Computed values

When trigonal RhC6N6H3 (P-31m) (biaxial ε∥ = -1.2%, (0001) plane) is calculated with PET-OMat-S (machine-learned potential), the elastic strain energy is 0.280 meV/atom and the mean in-plane normal stress in the tension-positive convention is -0.289 GPa.
We ran PET-OMat-S (machine-learned potential) on monoclinic Cd3Hg2Se3TeS (Cm) and found that its formation energy from the elements is -0.41 eV/atom.
We ran HSE06+D3 on antimonselite (diantimony triselenide) (under +1.5% shear between [001] and [010]) and found that its mean distance to the closest neighbouring atom is 2.620 Å, its minimum first-shell distance around Se is 2.580 Å and its distance from Se to its farthest first-shell neighbor is 2.788 Å.
We ran HSEsol on trigonal dizirconium carbide (P-3m1) and found that its atomic volume is 17.0 Å³/atom.
When triclinic C2H8Cl2N4S2Zn (P-1) is calculated with mBJ, the electron effective mass is 6.75 m_e.
We ran r²SCAN+D4 on RbMg4Sb3 (P4/mmm) and found that its calculated smallest direct gap is 1.449 eV.
We ran PET-OMat-S+D3(BJ) (machine-learned potential) on rhombohedral In2B2Al3As7 (R3m) and found that its formation energy from the elements is 0.01 eV/atom.
When trigonal BaFeTeO6 (P312) is calculated with r²SCAN+SOC, the calculated band-gap energy is 0.81 eV.